Computed values

Calculations on Gd2WO6 [P212121] with r2SCAN (remark: the magnetic order is undecided) yield a net magnetization of 0.00 μB/atom.